First-principles data

* 2H-WSe2 (P6_3/mmc), vacant Se site adjacent to a substitutional Cl impurity at the Se site, 2H polytype, at the measured lattice, charge +1, C3v symmetry, atom: the defect's Cl, with 3 W as neighbours: r²SCAN ω_E (stiffest axis, all other atoms clamped) 293 1/cm, middle principal Einstein frequency of the atom with the rest of the lattice held fixed 283 1/cm, Einstein-oscillator wavenumber ν̃_E for one atom vibrating along its axis of smallest force constant in an otherwise rigid lattice 281 1/cm
* zinc-blende InP (F-43m), substitutional Ti impurity at the In site, net spin 0 μB at charge +1 and 1 μB at charge 0: DD-r2SCAN (remark: such barriers missed their lab check, and real ones can be far lower) classical activation energy for electron capture at charge +1, from the CC diagram 0.53 eV, Marcus electron-capture barrier, q = +1 0.45 eV, classical hole-capture energy barrier from the crossing of the configuration-coordinate curves, initial charge 0 0.42 eV, Marcus barrier height for hole trapping at the defect with charge 0 0.41 eV
* the sublimation 1/2 Al2(C11H23NO3)2(Me)2(s) → AlC12H26NO3(g) (C11H23NO3 has SMILES COCCN(CC(C)(C)[O-])CC(C)(C)[O-]), molecular crystal, space group P-1, 1 formula unit per primitive cell: PBE0-D4//rev-vdW-DF2 (remark: the same calculation in rev-vdW-DF2 missed its lab check on differences between like compounds) static sublimation energy without vibrational contributions 174.1 kJ mol⁻¹, heat of sublimation at 298 K 167.2 kJ mol⁻¹
* free-standing ZrO2 slab (parent phase: tetragonal P42/nmc, orientation: (101), cation layers: 6), indexed on a 3.6 × 3.6 × 5.2 Å cell, bare, doped with 2 Lu for Zr and 1 O vacancy per 45 Å² cell, dopants in the second cation layer: r2SCAN+rVV10 (remark: this method missed its lab check; the doped film is only metastable with the dopants in the middle) E_seg(Lu) vs. slab center, negative means segregation is favored -0.450 eV per Lu
* m-Hf0.5Zr0.5O2 (010) slab in vacuum (P21/c, 5 cation layers), Hf and Zr in alternate planes, bare: HSE06 on r2SCAN+rVV10 geometries (remark: not checked against measurements) E_surf (mean of both faces) 1.37 J/m^2, excess energy over the monoclinic bulk crystal (space group P21/c) 453.7 meV per cation, absolute value of the vacuum-level discontinuity across the film 0.01 eV
* cubic Y2O3 (Ia-3), substitutional N impurity at the O site adjacent to a substitutional N impurity at the O site, charge +1, spin 1/2, about C2 symmetry, nucleus: Y with 5 O at 2.23 to 2.30 Å and 1 N at 2.46 Å, 2.46 Å from the atom with the most spin, mean of 4 alike: r2SCAN on HSE06 geometries (remark: the isotropic part lacks core polarization) ⁸⁹Y isotropic hyperfine coupling constant -23.7 MHz, ⁸⁹Y dipolar hyperfine coupling constant T (A∥ = A_iso + 2T) -2.77 MHz
* 2H-MoTe2 (P6_3/mmc), substitutional Cu impurity at the Mo site: DD-RSH-CAM (remark: this charge state isn't settled) Cu–Te nearest-neighbour bond length for charge +1 2.65 Å, magnitude of the Cu displacement from its lattice site for defect charge +1 0.04 Å, Cu–Te nearest-neighbour bond length for charge 0 2.63 Å, magnitude of the Cu displacement from its lattice site for defect charge 0 0.03 Å, Cu–Te nearest-neighbour bond length for charge -1 2.62 Å, magnitude of the Cu displacement from its lattice site for defect charge -1 0.09 Å
* SiC (P63mc), recoiling C atom, 4H polytype, on one of the polytype's inequivalent sites, bonded to 4 Si, 192-atom cell at 0 K, kicked about 3° off [10-10], 59° from pointing at a bonded neighbour, on a line that passes 0.7 Å from the Si atom 3.5 Å ahead, one trajectory after a recoil of 32.6 eV: RPBE on r2SCAN geometries (remark: not checked against measurements; run without spin, though a magnetic state lies lower) excess energy of the relaxed damaged cell over the undamaged cell 10.99 eV
* bare Ir(111), band of the bend of OH bonded to two Ir (2 modes per cell) at the reacting site after the step H2O → OH* + H* (H2O dissociates at a bond to H), 1.0 nm² cell: r2SCAN+rVV10 (remark: such values missed their lab check in r2SCAN+rVV10; the product may have lower forms) intensity-weighted average harmonic wavenumber 764 1/cm, harmonic freq. (deuterated, H → D) 569 1/cm
* alpha-Al2O3 (R-3c), C on Al's site next to Si on Al's site, charge -1, spin 1/2, about C1 symmetry, nucleus: O with 1 Si at 1.63 Å and 2 Al at 1.84 to 1.85 Å, 2.48 Å from the atom with the most spin: HSE ¹⁷O principal hyperfine coupling constant (smallest in magnitude) -4.42 MHz, intermediate-magnitude principal value of the ¹⁷O hyperfine tensor -4.52 MHz, ¹⁷O A-tensor eigenvalue of largest magnitude -15.5 MHz, core-polarisation term of the isotropic ¹⁷O HFCC 2.61 MHz
* elementary step SiI2OH* → SiIOH* + I* on Si-terminated MoSi2(10-11) (hexagonal phase): harmonic transition-state theory on RPBE//rev-vdW-DF2 (remark: the barrier may be too low, as DFT didn't follow the whole path) decadic logarithm of the forward rate coefficient in s⁻¹ at 200 °C 11.6, decadic logarithm of the forward rate coefficient in s⁻¹ at 300 °C 11.8, decadic logarithm of the forward rate coefficient in s⁻¹ at 400 °C 12.0
* solid In2(C8H15N2)2(Et)4 (C8H15N2 has SMILES CCC(C)N=C1CCC[N-]1), molecular crystal, space group P21/c, 2 formula units per primitive cell, hypothetical packing copied from the Al analogue: rev-vdW-DF2 (remark: the real compound may be bridged, and far less volatile) D_calc 1.501 g/cm³, length of the unique-axis lattice vector 19.605 Å
* a-InGaO (In:Ga = 2:1), O atom (bonded to 2 In and 2 Ga at 2.03 to 2.25 Å), defect-free, quenched sample 4: r²SCAN (remark: such values missed their lab check; a learned potential made the glass; the sign means little, as η is near 1) NQCC C_Q for ¹⁷O 1.09 MHz, electric-field-gradient (EFG) asymmetry η 0.98
* a-InGaZnO (In:Ga:Zn = 3:1:2), O atom (neighbours In at 2.08 Å (which has 5 O), In at 2.11 Å (4 O), In at 2.15 Å (5 O); 2.4 Å from the defect) at an O vacancy (charge 0; the missing O was bonded to 4 In; nearest metals In at 1.7 Å, In at 2.1 Å, In at 2.2 Å, In at 2.4 Å and Ga at 3.4 Å), 1 eV broadening, energy scale calibrated to ZnO's measured peak: r2SCAN with half a core hole (remark: not checked against measurements; a learned potential made the glass; includes a lasting rearrangement of the glass) oxygen K-edge photoabsorption cross section at peak 1 of 4 0.79 Mb, absolute height of the 2nd of 4 peaks in the oxygen K-edge absorption spectrum 0.79 Mb, photoabsorption cross-section σ at the 3rd of 4 O K-edge peaks 0.87 Mb, O K-edge absorption cross section at the 4th of 4 peaks 0.47 Mb
* aqueous cleavage of the Si-C bond of Si(OH)2-CH2 in the ring Si(OH)2CH2(SiH2CH2) (a cluster model of SiC or SiCO) by HF2⁻, 3 further explicit waters, etchant at 1 mol/L, associative path: ωB97M-V/SMD//B3LYP-D4 (remark: this method missed its lab check) electronic energy of the pre-reaction complex with respect to the separated reactants -44.7 kJ mol⁻¹, electronic energy of TS1 (Si–F bond formation) relative to the isolated reactants -11.5 kJ mol⁻¹, relative electronic energy of the adduct intermediate (separated reactants set to zero) -20.7 kJ mol⁻¹, E_elec of transition state TS2 (Si–C cleavage with 2-fold H transfer) relative to the sum of the isolated reactant energies 5.5 kJ mol⁻¹, electronic energy of the product complex relative to the isolated reactants -232.2 kJ mol⁻¹
* hexagonal TaN (P-6m2), WC-type structure, in tension along [2-1-13], other stresses relaxed: RPBE (remark: not checked against measurements; in r2SCAN an instability sets in before the peak) engineering tensile strain at peak stress 17.5 %
* bixbyite In2O3 (Ia-3), substitutional Zn impurity at the In site, C2-symmetric In site, neutral, 1 unpaired electron, 1e20 defects/cm³: HSE06 (partly with r2SCAN force constants) + T-matrix and Boltzmann transport (remark: the same calculation in r2SCAN missed its lab check; leaves out scattering by the defect's spin or reorientation; the change in the bonds probably reaches beyond the atoms calculated) lattice thermal conductivity κ_L at 200 K 15.8 W/mK, lattice thermal conductivity κ_L at 400 K 7.96 W/mK, lattice thermal conductivity κ_L at 600 K 5.61 W/mK
* gas-phase reaction TiCp(OMe)3 → Ti(OMe)3 + Cp: a collision-limit estimate on ωB97M(2)//PBE0-D3(BJ) (remark: not checked against measurements) log10(k∞,max/s⁻¹) at 200 °C -12.7, log10(k∞,max/s⁻¹) at 300 °C -6.9, log10(k∞,max/s⁻¹) at 400 °C -2.7
* fragmentation of cyclo[CH(SiI)CHCHCHCH] into Cp and SiI (all species adsorbed) on the (210) plane of HfSi (Si termination, axes ordered b < c < a): rev-vdW-DF2 (remark: the saddle has no imaginary mode on a rigid slab) transition-state Si–C bond length for the bond being broken 2.09 Å, net QTAIM charge on the adsorbate in the transition state -0.80 e, ZPE correction to the forward barrier -0.02 eV
* interstitial Sc solute atom in hydrogen-containing amorphous silicon nitride (SiN:H, 20% H), charge +1, mean over cells: DD-PBE0 on r2SCAN geometries (remark: not checked against measurements; the glass is a bond-switching model; a lower path may be missing; the guest binds to a flaw of the glass in some cells) migration barrier over 10 Å from the lowest-energy site 3.74 eV
* rhombohedral NbLiO3 (R3c), LiNbO3-type structure, in biaxial tension in (11-20), equal strains in the plane, free along its normal: r²SCAN relative volume change at 0.8% biaxial strain 1.1 %, relative volume change at 2% biaxial strain 2.8 %, relative volume change at 4% biaxial strain 5.8 %, relative volume change at 6% biaxial strain 9.0 %
* a-InGaZnO (In:Ga:Zn = 2:1:3), Zn atom (bonded to 4 O; 3.11 Å from the defect) at interstitial H (charge +1; as a hydroxyl; nearest metals In at 2.5 Å, In at 2.7 Å, In at 2.8 Å, Zn at 2.9 Å and Zn at 3.1 Å): HSE06 on r2SCAN geometries (remark: such values missed their lab check; a learned potential made the glass) QCC C_Q for Zn-67 17.7 MHz
* monoclinic ZnGaInO4 (P2/m), interstitial F atom adjacent to a substitutional Si impurity at the Ga site, with its cations ordered, net spin 2 μB at charge +2 and 1 μB at charge +1: HSE (remark: the same atoms are lower as another defect; the pair isn't bound at some charges; from an extrapolated curve; such values missed their lab check) relaxation energy in charge state +2, from the equilibrium geometry of charge state +1 1.01 eV, S (q = +2, from the q = +1 geometry) 33
* bare GaN(10-10), F atom (in F5W; bonded to W, and to Ga of the surface) of the adsorbed product of the step WF6 → WF5* + F*, coverage 1.01 per nm²: r2SCAN+rVV10 (remark: the product may have lower forms) F–W bond length 2.00 Å, F–Ga bond length to the surface 2.01 Å, height above the topmost non-hydrogen atom of the adsorbate-free surface 1.6 Å
* a-InGaZnO (In:Ga:Zn = 3:2:1), In atom (bonded to 5 O; 3.59 Å from the defect) at interstitial H (charge +1; as a hydroxyl; nearest metals Ga at 2.4 Å, In at 2.5 Å, In at 2.8 Å, In at 2.9 Å and In at 3.0 Å): r²SCAN (remark: such values missed their lab check, which had only other elements; a learned potential made the glass) quadrupole coupling constant C_Q of ¹¹⁵In 246 MHz, electric-field-gradient (EFG) asymmetry η 0.55
* a-InGaO (In:Ga = 3:1), In atom (with a share of the trapped electrons; neighbours O at 2.04, 2.23, 2.25, 2.37 and 2.39 Å; nearest metal In at 2.87 Å; 1.96 Å from the defect) at an O vacancy (charge 0; the missing O was bonded to 3 In and 1 Ga; nearest metals In at 1.8 Å, In at 2.0 Å, Ga at 2.1 Å, In at 2.7 Å and Ga at 3.7 Å): LAK on r2SCAN geometries (remark: such values missed their lab check, which had only other elements; a learned potential made the glass; it may ionize in a larger cell) quadrupole coupling constant C_Q of ¹¹⁵In -298 MHz, electric-field-gradient (EFG) asymmetry η 0.50
* hydrogenated amorphous SiCN with 21 atomic percent hydrogen (simulated as Si46N32C26H28), reaction Si-C + H2 → Si-H + H-C of one molecule with one Si-C bond, at one 1.9 Å bond picked for a low product, with the attacked Si bonded to 2 N and 2 C, and the leaving C to 3 Si at angles of 110° and 117° to the bond: r2SCAN+rVV10 (remark: the glass is a bond-switching model; other bonds change too; this glass's gap and easiest reactions may be those of defects) transition-state ΔZPE with respect to the free molecule and the bare glass 0.15 eV, ΔE_ZPE for the reaction (starting from the free gas and the empty glass) 0.32 eV
* product complex for the gas-phase ligand-exchange reaction WOCl4 + In(CH3)3 → WO(CH3)Cl3 + In(CH3)2Cl, singlet: PBE0-D3(BJ)//ωB97X-D3(BJ) (remark: not checked against measurements) ΔH_298 with respect to the isolated reactants -129.6 kJ mol⁻¹
* wurtzite-type ZnO containing Y at 4.17% of cation sites and charge-balancing cation vacancies at 2.08% of cation sites, stress-free, one quasi-random Zn45Y2O48 cell: GGA-PBEsol (remark: not checked against measurements) static dielectric constant in the c-plane, strain-clamped 10.40, static dielectric tensor component ε_33 at fixed strain 11.43
* single Ga adatom on clean tetragonal W2N(001) (β-Mo2N structure): rev-vdW-DF2 (remark: the surface is metastable, as it has a lower form) d(ad–W), shortest, most stable site 2.66 Å, adatom height at the lowest-energy site, relative to the outermost atom of the clean surface 1.39 Å, net atomic charge from Bader analysis at the most stable site -0.14 e, adatom spin moment magnitude (Hirshfeld) at the preferred adsorption site 0.00 μB
* polar orthorhombic (Pca21) HfO2 with Sr on 3.12% of the cation sites and compensating vacancies on 1.56% of the O sites, (001) film at +2% biaxial strain, one quasi-random Hf31SrO63 cell, uniform polarization reversal with oxygen crossing the cation planes, through Pbcm: r²SCAN (remark: the same calculation in r2SCAN+rVV10 missed its lab check; real films switch at far lower fields) E_c (intrinsic, max. path slope, forward) 18.2 MV/cm, intrinsic coercive field for backward switching, from the steepest slope of the energy path 18.1 MV/cm
* bond scission step AlI3* → AlI2* + I* on the Al/Co-terminated (110) facet of CoAl decorated with Al adatoms at 14.3 nm⁻², 0.91 nm² cell: harmonic transition-state theory on RPBE//rev-vdW-DF2 (remark: may be too fast, as any rise to the separated fragments isn't counted) decadic logarithm of the forward rate coefficient in s⁻¹ at 200 °C 12.0, decadic logarithm of the forward rate coefficient in s⁻¹ at 300 °C 12.1, decadic logarithm of the forward rate coefficient in s⁻¹ at 400 °C 12.2, log10 of the probability of reaction per surface impingement from the gas at 300 °C 0.0